Calculated properties

1. Cmcm ZrSi2 (010)/Fm-3m LiBr (100) junction: r2SCAN+rVV10 (remark: this method failed a lab check: work of separation) interface separation energy 0.684 J/m2
2. Pnma ZrPtGe (100)/Fm-3m CaO (100) junction: r2SCAN+rVV10 (remark: this method failed a lab check: work of separation) interface separation energy 1.60 J/m2
3. ML MoTe2 in contact with PdTe2: r2SCAN+rVV10 unrelaxed W_sep 0.287 J/m2, monolayer–substrate separation 3.65 Å, contact work function 4.80 eV, vacuum-level shift ΔE_vac upon sheet adsorption -0.257 eV
4. AgNbO3/CaHfO3 on SrTiO3(001): a dielectric-dependent hybrid+SOC valence band lineup (AgNbO3 measured from CaHfO3) 1.24 eV, calculated E_g(AgNbO3) 2.18 eV, calculated E_g(CaHfO3) 6.71 eV
5. IrLa/a-HfSiO4: r2SCAN meta-GGA (remark: a learned potential made the glass; this method failed a lab check: effective work function on HfO₂) effective gate work function φ_m,eff 3.63 eV
6. Cmcm TiSi2(010) on Fm-3m SrS(100): r2SCAN+rVV10 shortest distance across the interface 2.30 Å, interface dipole Δ 1.32 eV
7. Pt/Cd2SeTe (001) interface: r2SCAN with HSE06 band edges (remark: this method failed a lab check: a barrier's change between two contacts on one III–V crystal; this method failed a lab check: a barrier's change between two nitrides or other such compounds on Si or Ge) electron injection barrier 0.159 eV, hole injection barrier 0.938 eV
8. Fd-3m YNi2(110) on Pm-3m BaZrO3(110): r2SCAN+rVV10 shortest distance across the interface 1.82 Å, interface dipole Δ 1.01 eV
9. Fm-3m MgO (100)/P-3m1 La2O2Se (0001) junction: r2SCAN+rVV10 interface separation energy 0.633 J/m2, shortest distance across the interface 2.19 Å, interface dipole Δ 0.0630 eV
10. P-3m1 HfS2 (0001)/P63/m Si3N4 (0001) junction: r2SCAN+rVV10 interface separation energy 1.24 J/m2, shortest distance across the interface 2.10 Å, interface dipole Δ -0.411 eV
11. P63/mmc MoTe2(0001) on P3121 Te(10-10): r2SCAN+rVV10 with HSE06 band edges valence band lineup (MoTe2 measured from Te) -0.456 eV, conduction band lineup (MoTe2 measured from Te) 0.340 eV
12. Fm-3m NaI (100)/I4/mmm SrO2 (001): r2SCAN+rVV10 with HSE06 band edges valence band lineup (NaI measured from SrO2) 0.140 eV, conduction band lineup (NaI measured from SrO2) -0.0959 eV
13. Fm-3m LaS (100)/Cmcm CrB (010) junction: r2SCAN+rVV10 interface separation energy 2.24 J/m2, shortest distance across the interface 2.83 Å
14. Fm-3m BaF2 (110)/Cmce LaOS (201) junction: r2SCAN+rVV10 interface separation energy 0.701 J/m2, shortest distance across the interface 2.39 Å, interface dipole Δ -1.56 eV
15. Fm-3m Au (110) contact on Pnma PbBr2 (001): r2SCAN+rVV10 with HSE06 band edges (remark: this method failed a lab check: a barrier's change between two metals on one substrate) electron injection barrier 1.37 eV, hole injection barrier 2.15 eV
16. Fm-3m NdSb (100) contact on Pm-3m BaSnO3 (100): r2SCAN+rVV10 with HSE06 band edges (remark: this method failed a lab check: a barrier's change between two metals on one substrate; 4f levels left out) electron injection barrier -0.232 eV, hole injection barrier 2.82 eV